Computed values

hexagonal antiperovskite Ba3SbN / HSE06+SOC / intrinsic Seebeck coefficient at 900 K with DOS scattering: 402 μV K⁻¹
Tb3WO6(BO3) (P63) / DFT (r2SCAN) (remark: signs depend on the cell's orientation) / e14 component of the piezoelectric stress tensor: -0.23 C/m² / e15 component of the piezoelectric stress tensor: 0.62 C/m² / e31 component of the piezoelectric stress tensor: 0.32 C/m² / e33 component of the piezoelectric stress tensor: 0.44 C/m²
Ga2BaGe2O8 (P2_1/c, no. 14) / DFT (r2SCAN) / mean force-constant self-term for Ba: 88 N/m / mean force-constant self-term for Ga: 388 N/m / mean force-constant self-term for Ge: 607 N/m / mean force-constant self-term for O: 274 N/m
ScNiSi3 (Cmmm) / r²SCAN+SOC (remark: The undoped crystal's own electrons and holes change the coefficient by 10 μV/K or more up to 10²¹ per cm³ at 300 K, up to 10²¹ at 600 K and up to 10²¹ at 900 K, and the second set's often at heavier doping and lower temperature too. Those values hang on the overlap, and on giving electrons and holes the same relaxation time) / intrinsic carrier concentration at 300 K: 5.2e+21 per cm³ / intrinsic carrier concentration at 600 K: 5.2e+21 per cm³ / intrinsic carrier concentration at 900 K: 5.2e+21 per cm³
Al2CS (P-4m2, no. 115), temp. 600 K / DFT (r2SCAN) / heat-carrier mean free path (median): 54 nm / median velocity of the phonons responsible for heat conduction: 4.6 km s⁻¹ / τ_median of heat-conducting phonons: 11 ps
AlTlF4 (C2/c, no. 15), CB electrons / r²SCAN+SOC / thermoelectric power at 600 K and a carrier density of 1e+18 cm⁻³: -683 μV K⁻¹ / thermoelectric power at 600 K and a carrier density of 1e+19 cm⁻³: -485 μV K⁻¹ / thermoelectric power at 600 K and a carrier density of 1e+20 cm⁻³: -288 μV K⁻¹ / thermoelectric power at 600 K and a carrier density of 1e+21 cm⁻³: -110 μV K⁻¹
AlSr3O4F (I4/mcm, no. 140), p-type conduction / HSE06+SOC / peak relaxation-time-normalized power factor at 300 K: 18 ×10¹⁰ W/(m K² s) / peak relaxation-time-normalized power factor at 600 K: 33 ×10¹⁰ W/(m K² s) / peak relaxation-time-normalized power factor at 900 K: 38 ×10¹⁰ W/(m K² s)
BaCu2O2 (I41/amd), electrons / r²SCAN+SOC / thermoelectric power at 300 K and a carrier density of 1e+18 cm⁻³: -379 μV K⁻¹ / thermoelectric power at 300 K and a carrier density of 1e+19 cm⁻³: -190 μV K⁻¹ / thermoelectric power at 300 K and a carrier density of 1e+20 cm⁻³: -57 μV K⁻¹